crystal; space group; system; method; remark; result
Ba3Te2O9; P63/mmc, hexagonal; point defect C(O), 6h site at (0.86, 0.71, 0.25); r2SCAN with HSE06 band edges; -; "transition level above valence band (+2/+1) 3.27 eV; transition level below conduction band (+2/+1) 1.23 eV"
Cd2ZnO3; Imm2, orthorhombic; (1 1 0) surface, outermost layer a half-occupied layer of Cd, subsurface O, from the bulk band edges; HSE; -; electron affinity 4.57 eV
L21 Zr2TiAl; -; (1 1 1) surface, outermost layer a half-occupied layer of Al, subsurface Zr; r²SCAN; -; work function 3.79 eV
FeAl; P4/mmm, tetragonal; (1 1 0) surface, outermost layer FeAl, subsurface FeAl; r²SCAN; -; tensile surface stress averaged over directions 1.6 N/m
monoclinic HfO2; P21/c; Al on Hf's site next to Lu on Hf's site; r²SCAN; "the host may rearrange around Al_Hf–Lu_Hf(+1); a lower state of Al_Hf–Lu_Hf(+1) may be missing; the host may rearrange around Al_Hf–Lu_Hf(0)"; transition level above valence band (+1/0) 0.31 eV
1T-PtS2; P-3m1, trigonal; point defect Cl(S), in the growth regime where the defect forms most readily; r2SCAN+rVV10 with HSE06 band edges; -; "formation energy with Fermi level at valence band top (charge +1) 0.79 eV; formation energy with Fermi level at valence band top (charge 0) 1.56 eV; formation energy with Fermi level at valence band top (charge -1) 3.11 eV; formation energy with Fermi level at valence band top (charge -2) 4.66 eV"
spurrite Ca5Si2O8(CO3); -; point defect V(O), on the 4e position, fractional coordinates 0.03, 0.15, 0.62; r2SCAN with HSE06 band edges; further charges may be stable; "transition level above valence band (+1/0) 3.38 eV; transition level below conduction band (+1/0) 3.02 eV"
NpAu2Si2; I4/mmm, tetragonal; (0 0 1) surface, outermost layer a half-occupied layer of Au, subsurface Si; r²SCAN; -; moment within spheres of topmost atoms (Np) 3.75 μB
Na2B12I12; P-1, triclinic; point defect V(I), 2i, frac. coords. 0.33 0.49 0.24, atomic μ fixed by the host's decomposition phases; r2SCAN+rVV10 with HSE06 band edges; -; formation energy with Fermi level in mid gap 1.80 eV
CuCrS2; R3m, rhombohedral; (11-20) surface, outermost layer CuCrS2, subsurface CuCrS2, from the bulk band edges; HSE; -; electron affinity 4.27 eV
Sr4As2O; I4/mmm, tetragonal; point defect S(As), in the growth regime where the defect forms most readily; r2SCAN+rVV10 with HSE06 band edges; -; "formation energy with Fermi level at valence band top (charge +1) -0.87 eV; formation energy with Fermi level at valence band top (charge 0) 0.96 eV"
SrIn4; C2/m, monoclinic; (0 0 1) surface, outermost layer In, subsurface In and In and, on the other side, outermost layer Sr, subsurface In; r²SCAN; -; "mean surface energy 0.62 J/m²; mean tensile surface stress averaged over directions 1.3 N/m"
hexagonal CdTe; -; point defect O(Te), in the growth regime where the defect forms most readily; r2SCAN+rVV10 with HSE06 band edges; -; formation energy with Fermi level in mid gap 1.20 eV
Ca5Al2Sb6; Pbam; interstitial H, in the growth that favours it most; r2SCAN+rVV10 with HSE06 band edges; further charges may be stable; "formation energy with Fermi level at valence band top (charge +1) 1.41 eV; formation energy with Fermi level at valence band top (charge -1) 1.57 eV"
Ag3Cu3P2S8; P1, triclinic; point defect V(Cu), Wyckoff site 1a, x = 0.49, y = 0.86, z = 0.75; HSE; -; "transition level above valence band (0/-1) 0.13 eV; transition level below conduction band (0/-1) 2.20 eV"
YCuS2; Pnma, orthorhombic; point defect S(i), in the growth regime where the defect forms most readily; r2SCAN with HSE06 band edges; further charges may be stable; formation energy with Fermi level in mid gap 1.32 eV
Al2B24C; Pnn2, orthorhombic; point defect V(Al)×, 2b lattice site, (x, y, z) = (0, 0.5, 0.31), Al-rich chemical potential limit; r²SCAN; Another defect let the crystal relax to a form that is 3 meV per atom lower, so the crystal may be unstable, though in a metal so small a gain may come from the sampling of k-points; formation energy -4.87 eV
stannite Cu2CdSiTe4; -; (1 1 0) surface, outermost layer a half-occupied layer of Cu, subsurface Te; r2SCAN+rVV10; -; surface energy 0.66 J/m²
PbNb3S6; P63/mcm; (10-10) surface, ending in NbS2 over PbNbS2; r²SCAN; -; "outer atoms move out from slab middle (Nb) -0.32 Å; outer atoms move out from slab middle (S) 0.05 Å"
Ba2ZrRuO6; Fm-3m; dilute B solute on O's site; r²SCAN; -; "heat of solution at saturation 8.23 eV; change of volume 10.1 Å³ per solute atom"
TiP2O6F2; P-3m1, trigonal; (0001) surface, outermost layer F, subsurface P; r2SCAN+rVV10; -; surface energy 0.15 J/m²
LaCo2AsN; Cmcm, orthorhombic; -; r²SCAN; -; volume 14.6 Å³ per atom
LaRu3B2; P6/mmm; (0001) surface, ending in LaB2 over 3 Ru and, on the other side, ending in 3 Ru over LaB2; r²SCAN; -; "mean surface energy 2.19 J/m²; mean tensile surface stress averaged over directions -1.1 N/m"
Ca2Ga2O2Se3; P-3m1, trigonal; -; HSE; -; computed layer band gap 0.86 eV